Crystal	Symmetry	Functional	Result
MgZnCo₄S₈	F4̄3m	DFT-r2SCAN	Co–S nearest-neighbor distance 2.26 angstrom; Zn–S nearest-neighbor distance 2.34 angstrom; Mg–S nearest-neighbor distance 2.38 angstrom
MgFeO₃	R3̄	r2SCAN+U	Fe–O nearest-neighbor distance 1.90 angstrom; Mg–O nearest-neighbor distance 2.03 angstrom
Ag2Cu(SeO3)2	C2/m	r2SCAN+U+rVV10	Se–O nearest-neighbor distance 1.66 angstrom; Cu–O nearest-neighbor distance 1.94 angstrom; Ag–O nearest-neighbor distance 2.18 angstrom
La2NiN	Cmcm	DFT-r2SCAN	nearest-neighbour Ni–Ni distance 2.43 angstrom; La–N nearest-neighbor distance 2.47 angstrom